Relaxed structures from a DFT study of interstitial H near the interface of HfO2 on GaN(0001)

They can include metastable forms and reference structures, such as a clean host or a free molecule. Learned potentials proposed many of the starting structures, and made any amorphous part.

A periodic cell (Ga75H5Hf36N75O73, charge -1), relaxed in r2SCAN:
264
Lattice="11.4785 0 0 -0.4415 11.47 0 0.3635 -0.1144 23.3649" pbc="T T T"
N 6.734 0.41 0.092
N 8.979 2.592 0.123
N 5.788 3.383 0.099
N 2.588 3.966 0.104
N 4.892 6.387 0.131
N 1.847 7.026 0.105
N 10.264 7.862 0.098
N 1.012 10.243 0.121
N 0.577 1.561 0.218
N 10.996 4.703 0.189
N 7.008 8.627 0.206
N 4.173 9.345 0.211
N 8.019 5.627 0.281
N 9.34 10.914 0.331
N 3.682 0.974 0.364
Ga 4.384 4.575 0.713
Ga 0.567 8.42 0.694
Ga 8.826 9.064 0.708
Ga 8.497 0.835 0.791
Ga 7.556 3.78 0.788
Ga 1.281 5.259 0.775
Ga 9.847 6.1 0.822
Ga 5.847 10.067 0.836
Ga 2.813 10.591 0.763
Ga 5.406 1.629 0.863
Ga 2.256 2.197 0.887
Ga 10.763 2.893 0.856
Ga 6.631 6.853 0.936
Ga 3.563 7.609 0.874
Ga -0.328 11.362 0.999
N 4.446 4.574 2.722
N 0.517 8.387 2.703
N 8.884 9.13 2.719
N 8.473 0.756 2.758
N 5.385 1.538 2.801
N 2.273 2.255 2.83
N 10.684 2.995 2.815
N 7.581 3.811 2.762
N 1.364 5.317 2.751
N 9.78 6.098 2.782
N 6.667 6.852 2.846
N 3.577 7.621 2.811
N 5.83 9.971 2.796
N 2.733 10.666 2.76
N -0.374 11.402 2.896
Ga 6.714 0.268 3.425
Ga 3.615 0.978 3.401
Ga 8.904 2.529 3.414
Ga 5.797 3.334 3.39
Ga 2.698 4.059 3.395
Ga 11.091 4.802 3.405
Ga 8.022 5.587 3.426
Ga 4.888 6.334 3.42
Ga 1.8 7.101 3.392
Ga 10.226 7.892 3.377
Ga 7.133 8.661 3.406
Ga 4.06 9.415 3.398
Ga 0.987 10.131 3.424
Ga 9.308 10.903 3.414
Ga 0.512 1.737 3.466
N 5.8 3.31 5.348
N 6.698 0.237 5.37
N 3.599 0.99 5.355
N 0.493 1.757 5.404
N 8.893 2.524 5.377
N 2.699 4.066 5.357
N 11.086 4.818 5.373
N 8.007 5.594 5.379
N 4.906 6.356 5.37
N 1.808 7.111 5.358
N 10.21 7.886 5.352
N 7.127 8.647 5.366
N 4.044 9.404 5.358
N 0.95 10.156 5.379
N 9.317 10.923 5.369
Ga 8.456 0.736 6.016
Ga 5.369 1.512 5.967
Ga 2.271 2.27 5.974
Ga 10.653 3.041 6.029
Ga 7.57 3.806 5.993
Ga 4.468 4.574 5.983
Ga 1.369 5.332 6.003
Ga 9.774 6.106 6.007
Ga 6.673 6.871 6.007
Ga 3.575 7.629 5.993
Ga 0.487 8.379 6.013
Ga 8.884 9.148 6.024
Ga 5.804 9.919 5.999
Ga 2.719 10.674 5.991
Ga 11.087 11.433 5.995
N 11.517 -0.015 7.946
N 5.374 1.498 7.908
N 2.261 2.275 7.915
N 7.574 3.804 7.943
N 4.472 4.577 7.925
N 5.79 9.913 7.949
N 2.705 10.679 7.937
N 8.452 0.724 7.968
N 10.652 3.049 8.001
N 1.362 5.338 7.969
N 9.76 6.106 7.97
N 6.663 6.878 7.97
N 3.564 7.632 7.954
N 0.47 8.385 7.97
N 8.876 9.159 7.982
Ga 3.6 1.008 8.521
Ga 5.795 3.284 8.524
Ga 2.709 4.053 8.536
Ga 6.678 0.216 8.591
Ga 0.515 1.753 8.588
Ga 8.873 2.505 8.588
Ga 11.074 4.848 8.634
Ga 7.989 5.597 8.589
Ga 4.889 6.361 8.59
Ga 1.805 7.126 8.601
Ga 10.179 7.885 8.644
Ga 7.111 8.666 8.644
Ga 4.031 9.412 8.595
Ga 0.925 10.187 8.555
Ga 9.335 10.931 8.648
N 3.61 1.024 10.437
N 5.797 3.274 10.445
N 6.675 0.203 10.536
N 2.731 4.047 10.467
N 7.962 5.591 10.539
N 4.01 9.423 10.549
N 0.912 10.207 10.485
N 0.537 1.769 10.555
N 8.862 2.482 10.555
N 11.072 4.858 10.64
N 4.854 6.364 10.55
N 1.776 7.127 10.578
N 10.164 7.886 10.598
N 7.093 8.684 10.597
N 9.351 10.94 10.61
Ga 5.366 1.508 11.121
Ga 2.335 2.278 11.121
Ga 10.644 3.027 11.07
Ga 7.528 3.788 11.065
Ga 4.493 4.536 11.1
Ga 1.431 5.288 11.117
Ga 6.645 6.895 11.143
Ga 0.445 8.459 11.106
Ga 2.686 10.731 11.061
Ga 8.412 0.668 11.203
Ga 3.542 7.663 11.198
Ga 11.555 -0.014 11.253
Ga 9.684 6.13 11.31
Ga 5.746 9.947 11.296
Ga 8.859 9.162 11.357
O 2.472 11.067 12.83
O 5.299 1.349 12.91
O 10.556 2.776 12.912
O 7.491 3.677 12.939
O 4.722 4.227 12.919
O 1.968 5.282 12.928
H 8.846 9.242 12.904
O 2.437 2.434 13.008
O 6.37 6.872 12.974
O 0.599 8.652 12.973
O 0.303 0.091 13.115
O 8.271 0.607 13.116
O 9.269 6.269 13.082
O 3.368 7.861 13.077
O 5.602 9.909 13.153
Hf 8.785 2.459 13.914
Hf 1.489 7.068 13.879
Hf 0.643 1.941 14.007
Hf 3.873 0.9 14.125
Hf 6.354 5.069 14.085
Hf 5.151 8.043 14.178
Hf 3.253 4.355 14.307
Hf 1.223 10.223 14.304
O 4.649 6.016 14.626
O 11.403 6.045 14.735
Hf 6.883 11.073 14.747
Hf 9.378 6.222 15.036
O 6.839 8.946 14.984
O 1.859 0.821 15.131
O 9.093 4.072 15.063
O 3.082 10.475 15.115
O 1.388 3.451 15.21
O 10.466 1.8 15.378
O 3.876 2.616 15.397
O 2.377 5.935 15.409
O 1.464 8.318 15.443
O 5.477 0.529 15.468
O 7.776 1.688 15.547
O 7.386 6.193 15.481
O 6.05 4.02 15.779
O -0.129 10.178 15.783
O 8.628 10.718 15.839
O 4.339 8.42 16.12
O 9.662 7.985 16.228
Hf 0.66 5.009 16.359
Hf 10.725 0.157 16.696
Hf 6.021 2.193 16.73
Hf 7.736 8.922 16.764
Hf 4.188 10.461 16.773
O 6.322 10.562 16.839
Hf 9.404 3.109 16.896
O 9.881 5.319 16.935
Hf 2.532 2.266 17.032
Hf 3.02 7.132 16.979
Hf -0.021 8.585 17.105
O 4.733 5.877 17.316
O 2.426 4.407 17.353
Hf 6.749 5.348 17.416
O 0.859 1.255 17.543
O 0.764 6.661 17.501
O 3.558 0.557 17.642
O 7.585 3.393 17.601
O 11.339 3.678 17.682
O 7.333 7.228 17.812
O 2.132 8.92 17.808
O 9.832 1.415 18.058
O 4.429 2.845 18.053
H 6.229 8.917 18.143
O 10.741 10.176 18.221
O 6.143 0.963 18.419
O 8.305 9.641 18.651
Hf 3.863 4.734 18.775
O 4.386 10.054 18.81
Hf 10.338 5.503 18.949
O 3.12 6.747 19.042
O 8.407 5.578 19.116
Hf 6.419 10.513 19.089
Hf 11.57 2.25 19.219
O 5.889 4.774 19.232
O 10.309 7.542 19.181
O 2.146 2.771 19.308
Hf 4.367 1.008 19.617
O 10.087 3.607 19.739
Hf 8.004 7.521 19.739
Hf 2.877 8.959 19.662
Hf 9.689 10.475 19.972
O 11.43 0.574 20.348
O 2.352 10.738 20.338
O 6.535 8.9 20.449
O 8.419 0.139 20.462
O 5.532 2.443 20.722
O 1.384 5.148 20.732
O 5.748 -0.03 20.766
O 1.375 7.919 20.774
O 3.931 4.731 20.934
O 9.081 8.74 21.031
Hf 6.209 4.34 21.128
O 4.03 7.973 21.084
O 10.136 5.838 21.181
O 6.893 6.434 21.2
O 2.963 1.475 21.328
O 0.285 2.856 21.344
O 7.95 3.341 21.303
Hf 10.872 7.807 21.29
O 11.213 9.853 21.259
Hf 2.217 3.364 21.392
Hf 2.666 6.469 21.379
Hf 7.109 1.266 21.482
Hf 1.462 -0.046 21.639
Hf 10.035 3.866 21.744
Hf 5.811 8.02 22.031
H 3.999 0.966 22.71
H 8.286 5.734 22.651
H 9.808 10.812 22.684

A periodic cell (Ga75H5Hf36N75O73, charge -1), relaxed in r2SCAN:
264
Lattice="11.4785 0 0 -0.4415 11.47 0 0.3635 -0.1144 23.3649" pbc="T T T"
N 6.7 0.406 0.102
N 8.932 2.591 0.092
N 5.769 3.36 0.106
N 2.557 3.965 0.121
N 1.821 7.019 0.142
N 10.235 7.867 0.084
N 0.982 10.245 0.111
N 0.551 1.579 0.182
N 10.971 4.71 0.16
N 4.868 6.37 0.161
N 6.987 8.624 0.215
N 4.149 9.334 0.227
N 8.002 5.623 0.275
N 9.313 10.916 0.328
N 3.652 0.969 0.36
Ga 4.359 4.559 0.728
Ga 0.538 8.42 0.685
Ga 8.805 9.063 0.716
Ga 8.468 0.833 0.787
Ga 10.717 2.902 0.816
Ga 7.535 3.779 0.791
Ga 1.252 5.255 0.798
Ga 9.828 6.103 0.812
Ga 5.823 10.062 0.844
Ga 2.784 10.582 0.759
Ga 5.375 1.614 0.883
Ga 2.23 2.193 0.889
Ga 6.615 6.844 0.946
Ga 3.54 7.598 0.894
Ga -0.351 11.374 0.982
N 4.434 4.56 2.731
N 0.503 8.381 2.7
N 8.874 9.124 2.722
N 8.459 0.752 2.756
N 5.368 1.528 2.814
N 2.259 2.245 2.83
N 10.668 2.991 2.791
N 7.568 3.805 2.764
N 1.35 5.307 2.765
N 9.77 6.092 2.775
N 3.565 7.611 2.827
N 5.817 9.964 2.803
N 2.72 10.658 2.758
N 6.657 6.844 2.854
N -0.384 11.403 2.881
Ga 6.704 0.26 3.429
Ga 3.598 0.966 3.408
Ga 8.895 2.525 3.412
Ga 5.788 3.325 3.398
Ga 2.687 4.047 3.404
Ga 11.076 4.792 3.406
Ga 8.015 5.58 3.429
Ga 4.878 6.323 3.428
Ga 1.785 7.095 3.398
Ga 10.218 7.884 3.377
Ga 7.123 8.654 3.409
Ga 4.047 9.408 3.402
Ga 0.973 10.125 3.418
Ga 9.3 10.899 3.407
Ga 0.496 1.736 3.459
N 6.699 0.229 5.372
N 3.598 0.977 5.359
N 0.494 1.749 5.401
N 8.896 2.517 5.377
N 5.8 3.3 5.354
N 2.7 4.052 5.365
N 11.087 4.807 5.373
N 8.01 5.583 5.383
N 4.906 6.342 5.377
N 1.807 7.099 5.363
N 10.213 7.873 5.351
N 7.128 8.636 5.368
N 4.043 9.393 5.362
N 0.95 10.144 5.375
N 9.32 10.913 5.363
Ga 8.461 0.727 6.011
Ga 5.369 1.502 5.97
Ga 2.273 2.256 5.982
Ga 10.658 3.033 6.03
Ga 7.569 3.795 5.997
Ga 4.47 4.561 5.995
Ga 1.372 5.321 6.009
Ga 9.778 6.094 6.012
Ga 6.674 6.859 6.007
Ga 3.576 7.616 5.997
Ga 0.49 8.367 6.018
Ga 8.89 9.136 6.018
Ga 5.805 9.909 5.997
Ga 2.718 10.661 5.995
Ga 11.091 11.422 5.99
N 11.537 -0.033 7.94
N 5.384 1.488 7.91
N 2.283 2.254 7.924
N 7.579 3.791 7.949
N 4.484 4.559 7.939
N 5.803 9.902 7.945
N 2.716 10.661 7.941
N 8.469 0.714 7.962
N 10.674 3.04 8.002
N 1.38 5.322 7.974
N 9.776 6.091 7.975
N 6.673 6.864 7.968
N 3.576 7.613 7.958
N 0.486 8.365 7.975
N 8.894 9.142 7.974
Ga 3.622 0.984 8.536
Ga 5.802 3.266 8.548
Ga 6.691 0.208 8.578
Ga 0.534 1.733 8.584
Ga 8.893 2.498 8.573
Ga 2.721 4.034 8.552
Ga 11.099 4.841 8.648
Ga 8.002 5.586 8.586
Ga 4.901 6.344 8.598
Ga 1.821 7.106 8.62
Ga 7.127 8.654 8.627
Ga 4.045 9.394 8.591
Ga 0.938 10.165 8.563
Ga 9.356 10.915 8.632
Ga 10.196 7.869 8.65
N 6.705 0.198 10.519
N 3.656 0.981 10.458
N 0.57 1.741 10.546
N 8.897 2.483 10.535
N 5.809 3.25 10.478
N 2.753 4.011 10.483
N 7.979 5.582 10.534
N 4.04 9.401 10.542
N 0.934 10.175 10.494
N 4.877 6.346 10.558
N 1.807 7.102 10.598
N 10.186 7.869 10.606
N 7.121 8.675 10.577
N 9.382 10.923 10.589
N 11.111 4.854 10.657
Ga 10.687 3.016 11.047
Ga 8.453 0.669 11.141
Ga 2.373 2.235 11.117
Ga 7.553 3.777 11.053
Ga 4.498 4.525 11.136
Ga 6.665 6.894 11.133
Ga 0.471 8.428 11.134
Ga 2.706 10.691 11.072
Ga 5.403 1.479 11.17
Ga 1.483 5.261 11.187
Ga 3.574 7.647 11.211
Ga 11.581 -0.037 11.257
Ga 9.701 6.112 11.313
Ga 8.882 9.154 11.344
Ga 5.777 9.935 11.252
O 10.639 2.766 12.882
O 7.564 3.69 12.924
O 4.762 4.26 12.942
H 8.857 9.254 12.89
O 2.515 10.938 12.861
O 8.33 0.631 13.045
O 5.413 1.237 12.979
O 2.54 2.236 12.996
O 2.112 5.26 12.963
O 6.409 6.936 12.968
O 0.63 8.582 13.001
O 0.338 0.056 13.113
O 9.228 6.254 13.078
O 3.423 7.899 13.087
O 5.664 9.951 13.115
Hf 8.873 2.473 13.89
Hf 1.583 7 13.882
Hf 0.735 1.937 13.966
Hf 6.469 5.126 14.034
Hf 3.9 0.787 14.121
Hf 5.171 8.084 14.212
Hf 1.22 10.156 14.344
Hf 6.855 11.146 14.544
Hf 3.577 4.346 14.565
O 4.763 6.136 14.644
O 11.453 5.977 14.681
O 9.196 4.081 15.018
Hf 9.436 6.213 15.023
O 6.891 9.061 14.985
O 1.771 0.752 15.192
O 1.536 3.412 15.168
O 3.075 10.473 15.186
O 10.5 1.863 15.342
O 2.461 5.918 15.435
O 5.577 0.396 15.527
O 7.726 1.785 15.466
O 3.897 2.371 15.497
O 5.647 3.967 15.473
O 7.445 6.028 15.547
O 1.495 8.274 15.477
O 8.605 10.929 15.74
O 11.324 10.131 15.805
O 9.752 7.988 16.119
O 4.314 8.416 16.142
Hf 0.708 4.932 16.297
Hf 10.829 0.253 16.626
Hf 5.961 2.267 16.638
Hf 8.039 9.148 16.611
Hf 9.338 3.178 16.879
O 9.927 5.327 16.917
Hf 4.22 10.417 16.858
Hf 2.97 7.155 17.009
Hf 2.519 2.186 17.061
O 6.268 10.224 17.138
Hf 0.012 8.569 17.183
O 2.473 4.315 17.295
O 4.654 5.857 17.325
O 7.44 3.592 17.381
O 0.786 6.585 17.454
O 0.86 1.194 17.631
O 11.366 3.613 17.585
Hf 6.669 5.642 17.588
O 7.362 7.56 17.558
O 3.523 0.48 17.752
O 2.042 8.913 17.882
O 9.795 1.463 17.987
O 4.373 2.793 18.097
O 10.558 10.197 18.151
O 6.1 0.964 18.349
O 8.16 9.669 18.69
Hf 3.805 4.704 18.809
O 4.438 9.84 18.842
Hf 10.346 5.632 18.886
O 8.371 5.782 18.981
O 3.054 6.715 19.07
H 6.101 6.808 19.108
O 10.538 7.647 19.071
Hf 11.496 2.293 19.203
Hf 6.369 10.64 19.167
O 2.087 2.831 19.343
O 5.827 4.618 19.254
Hf 4.316 1.136 19.646
O 10.017 3.709 19.63
Hf 7.747 7.647 19.589
Hf 2.868 8.93 19.721
Hf 9.625 10.501 19.95
O 11.408 0.575 20.291
O 2.358 10.712 20.387
O 8.355 0.212 20.459
O 6.405 8.983 20.465
O 5.696 0.055 20.753
O 5.481 2.475 20.785
O 1.318 5.143 20.762
O 1.342 7.931 20.855
O 9.018 8.714 20.931
O 3.869 4.724 20.966
O 10.104 5.881 21.099
O 3.997 7.919 21.134
Hf 6.129 4.415 21.165
O 2.897 1.497 21.314
O 11.63 2.861 21.296
O 7.904 3.397 21.281
O 6.863 6.427 21.274
Hf 10.803 7.835 21.261
O 11.127 9.882 21.258
Hf 2.1 3.369 21.438
Hf 2.606 6.458 21.423
Hf 7.064 1.354 21.535
Hf 1.426 -0.056 21.614
Hf 9.951 3.925 21.672
Hf 5.788 8 22.055
H 3.979 0.962 22.708
H 8.231 5.752 22.651
H 9.783 10.802 22.682

A periodic cell (Ga75H5Hf36N75O73, charge -1), relaxed in r2SCAN:
264
Lattice="11.4785 0 0 -0.4415 11.47 0 0.3635 -0.1144 23.3649" pbc="T T T"
N 6.729 0.403 0.077
N 8.96 2.595 0.065
N 5.79 3.342 0.094
N 2.586 3.965 0.141
N 11.014 4.72 0.123
N 1.889 7.024 0.078
N 10.282 7.868 0.078
N 1.014 10.259 0.082
N 0.575 1.583 0.162
N 4.938 6.345 0.209
N 7.01 8.607 0.179
N 8.043 5.621 0.265
N 4.195 9.308 0.27
N 9.344 10.914 0.312
N 3.685 0.956 0.376
Ga 4.398 4.543 0.746
Ga 0.604 8.415 0.655
Ga 8.819 9.056 0.686
Ga 2.823 10.566 0.745
Ga 8.49 0.835 0.763
Ga 10.74 2.917 0.792
Ga 7.558 3.781 0.767
Ga 1.296 5.291 0.766
Ga 9.864 6.099 0.8
Ga 5.875 10.036 0.814
Ga 5.413 1.595 0.882
Ga 2.263 2.186 0.889
Ga 6.663 6.865 0.939
Ga 3.575 7.576 0.908
Ga -0.323 11.367 0.976
N 8.488 0.751 2.741
N 4.463 4.55 2.743
N 0.539 8.38 2.683
N 8.903 9.123 2.707
N 5.397 1.522 2.816
N 2.282 2.241 2.829
N 10.695 2.993 2.773
N 7.594 3.802 2.752
N 1.378 5.313 2.75
N 9.801 6.09 2.765
N 3.595 7.6 2.839
N 5.854 9.96 2.797
N 2.747 10.652 2.755
N 6.695 6.844 2.86
N -0.356 11.403 2.873
Ga 6.733 0.252 3.421
Ga 3.624 0.961 3.402
Ga 8.921 2.523 3.396
Ga 5.819 3.316 3.397
Ga 2.708 4.047 3.396
Ga 11.107 4.793 3.393
Ga 8.044 5.576 3.419
Ga 4.916 6.318 3.423
Ga 1.813 7.094 3.398
Ga 10.248 7.885 3.358
Ga 7.154 8.652 3.405
Ga 4.083 9.405 3.389
Ga 1.002 10.123 3.411
Ga 9.324 10.897 3.394
Ga 0.517 1.737 3.452
N 10.235 7.874 5.343
N 6.721 0.226 5.371
N 3.617 0.977 5.359
N 0.512 1.749 5.397
N 8.918 2.514 5.368
N 5.823 3.296 5.356
N 2.719 4.052 5.363
N 11.109 4.806 5.367
N 8.034 5.579 5.38
N 4.929 6.34 5.379
N 1.827 7.1 5.368
N 7.152 8.636 5.371
N 4.065 9.393 5.36
N 0.968 10.145 5.373
N 9.342 10.913 5.357
Ga 8.481 0.725 6.007
Ga 5.389 1.498 5.966
Ga 2.291 2.256 5.978
Ga 10.675 3.032 6.025
Ga 7.593 3.792 5.992
Ga 4.49 4.56 5.988
Ga 1.391 5.319 6.006
Ga 9.799 6.095 6.002
Ga 6.698 6.857 6.002
Ga 3.599 7.616 5.992
Ga 0.508 8.37 6.013
Ga 8.911 9.137 6.015
Ga 5.826 9.907 5.995
Ga 2.739 10.66 5.989
Ga 11.109 11.423 5.988
N 11.547 -0.027 7.947
N 5.396 1.483 7.91
N 2.291 2.259 7.928
N 7.597 3.788 7.948
N 4.499 4.56 7.936
N 2.728 10.665 7.941
N 8.481 0.712 7.964
N 10.683 3.039 8.003
N 1.392 5.322 7.978
N 9.79 6.092 7.973
N 6.689 6.863 7.969
N 3.591 7.615 7.961
N 0.497 8.371 7.977
N 8.907 9.145 7.979
N 5.816 9.9 7.95
Ga 3.63 0.989 8.535
Ga 5.817 3.263 8.534
Ga 6.703 0.206 8.583
Ga 0.543 1.74 8.593
Ga 8.905 2.494 8.58
Ga 2.739 4.037 8.55
Ga 11.107 4.838 8.642
Ga 8.015 5.584 8.583
Ga 4.917 6.344 8.595
Ga 1.831 7.11 8.609
Ga 10.207 7.871 8.648
Ga 7.139 8.65 8.633
Ga 4.055 9.398 8.592
Ga 0.952 10.172 8.563
Ga 9.365 10.917 8.638
N 6.708 0.194 10.53
N 3.651 0.997 10.46
N 8.902 2.474 10.55
N 5.82 3.245 10.461
N 2.771 4.027 10.489
N 7.988 5.577 10.534
N 4.037 9.407 10.55
N 0.941 10.189 10.499
N 0.57 1.755 10.568
N 4.887 6.345 10.565
N 1.807 7.107 10.595
N 10.192 7.87 10.61
N 7.126 8.668 10.588
N 9.385 10.924 10.605
N 11.114 4.85 10.658
Ga 2.376 2.254 11.13
Ga 10.679 3.021 11.077
Ga 7.556 3.773 11.05
Ga 4.534 4.518 11.133
Ga 0.475 8.44 11.124
Ga 2.713 10.708 11.088
Ga 8.45 0.662 11.171
Ga 5.402 1.482 11.164
Ga 1.48 5.27 11.154
Ga 6.676 6.884 11.15
Ga 3.575 7.648 11.196
Ga 11.585 -0.029 11.258
Ga 9.707 6.11 11.308
Ga 5.779 9.931 11.267
Ga 8.885 9.151 11.35
O 10.594 2.805 12.928
O 7.517 3.662 12.914
H 8.858 9.241 12.901
O 2.494 11.022 12.866
O 5.367 1.264 12.966
O 2.504 2.369 13.018
O 4.814 4.215 12.956
O 2.088 5.266 12.962
O 6.414 6.891 12.989
O 0.628 8.627 12.994
O 0.323 0.086 13.128
O 8.31 0.61 13.089
O 9.24 6.229 13.078
O 3.394 7.871 13.079
O 5.648 9.917 13.122
Hf 8.815 2.464 13.92
Hf 1.544 7.05 13.9
Hf 0.697 1.941 13.987
Hf 6.474 5.089 14.094
Hf 3.909 0.827 14.17
Hf 5.139 8.028 14.194
Hf 1.217 10.198 14.347
Hf 3.381 4.359 14.374
O 4.721 6.034 14.615
Hf 6.868 11.084 14.615
O 11.441 5.988 14.671
Hf 9.43 6.195 15.021
O 6.792 9.009 14.995
O 8.917 4.112 15.063
O 1.866 0.811 15.158
O 1.488 3.43 15.184
O 3.072 10.451 15.167
O 10.449 1.853 15.365
O 2.43 5.94 15.448
O 5.563 0.382 15.539
O 7.733 1.701 15.508
O 3.968 2.532 15.457
O 1.427 8.291 15.473
O 7.43 6.319 15.572
O 6.012 4.09 15.765
O 11.301 10.17 15.795
O 8.519 10.732 15.86
O 4.273 8.377 16.119
O 9.676 7.945 16.222
Hf 0.701 4.956 16.323
Hf 10.679 0.181 16.675
Hf 5.999 2.212 16.706
Hf 7.813 8.855 16.682
O 10.017 5.258 16.839
Hf 9.363 3.156 16.926
Hf 4.186 10.4 16.863
Hf 2.486 2.192 17.051
Hf 2.984 7.147 17.051
Hf -0.023 8.602 17.185
O 6.215 10.156 17.16
O 4.639 5.854 17.301
O 2.416 4.355 17.371
Hf 6.67 5.472 17.422
O 0.816 1.167 17.541
O 0.725 6.596 17.537
O 7.52 3.455 17.583
O 11.41 3.576 17.579
O 3.546 0.536 17.672
O 2.014 8.914 17.848
O 6.902 7.498 17.908
O 9.775 1.444 18.035
O 4.436 2.842 18.093
O 10.618 10.217 18.195
O 6.088 0.911 18.339
O 8.18 9.602 18.674
Hf 3.817 4.69 18.786
O 8.441 5.808 18.773
O 4.37 9.859 18.846
Hf 10.415 5.654 18.852
O 3.158 6.757 19.129
O 10.39 7.685 19.094
Hf 11.523 2.266 19.186
Hf 6.339 10.56 19.195
O 2.131 2.628 19.282
O 5.863 4.899 19.257
Hf 4.282 1.194 19.643
O 10.045 3.732 19.582
Hf 7.946 7.58 19.734
Hf 2.725 9.105 19.745
Hf 9.619 10.492 19.956
O 2.271 10.94 20.243
O 11.327 0.606 20.348
O 8.319 0.175 20.432
O 6.39 8.836 20.386
O 5.562 2.532 20.674
O 1.438 5.156 20.689
O 5.672 0.08 20.751
O 1.323 7.876 20.754
O 3.85 4.505 20.899
O 10.114 5.909 21.03
O 9.052 8.777 21.009
Hf 6.09 4.512 21.169
H 4.811 6.401 21.186
O 7.098 6.436 21.228
O 11.207 9.891 21.203
O 11.644 2.895 21.252
O 7.904 3.464 21.276
Hf 2.803 6.496 21.268
Hf 10.868 7.851 21.29
O 3.792 8.371 21.258
O 2.951 1.559 21.397
Hf 7.065 1.385 21.494
Hf 2.119 3.402 21.494
Hf 1.396 0.044 21.629
Hf 9.945 3.942 21.63
Hf 5.645 7.926 21.975
H 8.253 5.764 22.645
H 4.006 0.959 22.724
H 9.808 10.805 22.665
